Calculated properties

Ir3MgSn4Sr2 [P-4m2]; r2SCAN; EFG tensor eigenvalue Vzz for Sr: 3.67 ×10²¹ V/m²; EFG asymmetry parameter η at the Sr site: 0.27; magnitude of e²qQ/h at the Sr site: 27.1 MHz; position of the highest-frequency peak in the strontium NQR spectrum: 4.48 MHz; EFG tensor eigenvalue Vzz for Mg: 0.45 ×10²¹ V/m²; EFG asymmetry parameter η at the Mg site: 0.00